First-principles data

Crystal; Theory; Remark; Result
one Ru atom on free-standing pristine monolayer 1H-MoTe2; rev-vdW-DF2 on r²SCAN+rVV10 geometries; "not checked against measurements; a trap on the path costs more to leave"; activation energy for penetration of the sheet from the site where it lands 0.51 eV
one Sc atom on free-standing pristine monolayer 1H-MoSe2; r²SCAN+rVV10; "not checked against measurements; a trap on the path costs more to leave; assumes that the spin changes freely"; activation energy for penetration of the sheet from the site where it lands 1.16 eV
one Cs atom on free-standing monolayer 1H-MoSe2 with one Se vacancy in the upper face; HSE06+rVV10 on r²SCAN+rVV10 geometries; not checked against measurements; "top-to-bottom penetration barrier (Eb) from the as-landed adsorbed state 9.00 eV; permeation barrier through the sheet from the lower side, relative to the adsorption site where the atom lands 8.53 eV"
isolated Cr atom on a suspended pristine 1H-TaS₂ monolayer; RPBE on rev-vdW-DF2 geometries; "not checked against measurements; assumes that the spin changes freely"; activation energy for penetration of the sheet from the site where it lands 3.15 eV
lone molybdenum atom on a free-standing one-layer 1H-MoSe₂ membrane with one vacant Se column (two Se atoms missing); rev-vdW-DF2 on r²SCAN+rVV10 geometries; "not checked against measurements; leaving the opening costs more"; activation energy for penetration of the sheet from the site where it lands 1.64 eV
lone tungsten adatom on suspended monolayer 1H-WS₂ with one oxygen dopant replacing an S atom of the upper face; rev-vdW-DF2 on r²SCAN+rVV10 geometries; "not checked against measurements; a trap on the path costs more to leave; from below, a trap on the path costs more to leave; assumes that the spin changes freely"; "top-to-bottom penetration barrier (Eb) from the as-landed adsorbed state 2.23 eV; permeation barrier through the sheet from the lower side, relative to the adsorption site where the atom lands 1.65 eV"
lone Bi atom on a one-layer-thick, defect-free h-BN membrane without a substrate; rev-vdW-DF2 on r²SCAN+rVV10 geometries; "not checked against measurements; assumes that the spin changes freely"; activation energy for penetration of the sheet from the site where it lands 10.33 eV
one Ti atom on unsupported monolayer h-BN with a four-atom pore (one B and its three neighbours missing); rev-vdW-DF2 on r²SCAN+rVV10 geometries; "not checked against measurements; the top is a crossing of two electronic states; leaving the opening costs more; this method shows no barrier at that structure"; activation energy for penetration of the sheet from the site where it lands -0.07 eV